Simulation summary

crystal, case, method, remark, kinetic energy of the scattered Xe [eV], E_out/Ein for reflected Xe [%], "polar exit angle θf of scattered Xe, measured from the normal [degrees]", angle between the incoming and outgoing velocity vectors of the reflected xenon [degrees]
clean (111) surface of platinum, "one impact of a neutral 14.3 eV Xe atom, incident at 45° from the normal, on a line that passes 1.34 Å from Pt at the top and 1.03 Å from Pt at the top, slab at 0 K", r2SCAN molecular dynamics, "not checked against measurements; one trajectory, not a mean", 7.08, 49.5, 46, 90